| crystal | space group | method | result |
|---|---|---|---|
| Mg4Cd8Zn4Te15S | P1 | HSEsol | calculated SOC-corrected band gap 1.70 eV; D_calc 5.29 g/cm³; decomposition energy (negative if stable) 31 meV/atom |
| Ag12BiAl11Se12S12 | P1 | r2SCANh | calculated SOC-corrected band gap 2.17 eV; D_calc 4.65 g/cm³; decomposition energy (negative if stable) 29 meV/atom |
| Si8Se7S | P-1 | HSE06 | calculated SOC-corrected band gap 0.54 eV |
| Gd12Nb3VO28 | C2/m | HSE06 | calculated SOC-corrected band gap 3.05 eV |
| Al16BAs15S48 | Cm | HSE06 | calculated SOC-corrected band gap 1.91 eV |
| Ba15Zr12Ti4SnO48 | R3m | r2SCANh | calculated SOC-corrected band gap 3.41 eV; D_calc 6.15 g/cm³; decomposition energy (negative if stable) 21 meV/atom |
| yttrium bismuth indium oxide (Y17Bi6InO36) | P1 | HSEsol | calculated SOC-corrected band gap 3.30 eV; D_calc 6.37 g/cm³; decomposition energy (negative if stable) 103 meV/atom |